{"formula": "SnSi₂N₄", "sg": "#9", "case": "O(N) (site 2 of 4), 1 out of 16", "xc": "HSE06", "substitution energy [eV]": -1.02}
{"formula": "ZnTa₂O₆", "sg": "#136", "case": "Na(Ta), 1 out of 8", "xc": "BEEF-vdW", "remark": "doubtful: it includes the strain energy of another functional's geometry", "substitution energy [eV]": 12.59}
{"formula": "YB4", "sg": "P4/mbm", "case": "Al substituting for B (site 1 of 3), 1 in 32", "xc": "r2SCAN+SOC", "substitution energy [eV]": 5.20}
{"formula": "D022 NbAl3", "sg": "I4/mmm", "case": "Re substituting for Nb, 1 in 9", "xc": "PBEsol", "substitution energy [eV]": 1.45}